Simulation summary

| formula | system | functional | result |
|---|---|---|---|
| Pt(MeCp)Me3 adsorbed on a free sheet of graphene | 0.77 intact molecules per nm² | r2SCAN+rVV10 | shortest nonbonded distance from adsorbate H to surface C 2.65 Å |
| HF on 1 ML CH<sub>3</sub>-capped Si(111) (one CH<sub>3</sub> atop each top Si) | 0.87 intact molecules per nm² | r2SCAN+rVV10 | shortest nonbonded distance from adsorbate H to surface C 2.20 Å; largest change in F-H bond length on adsorption 0.007 Å |